formula & space group & functional & work function Φ [eV] \\
\hline
AuZn2 (30-32) & #189 & DFT (r2SCAN) & 4.42 \\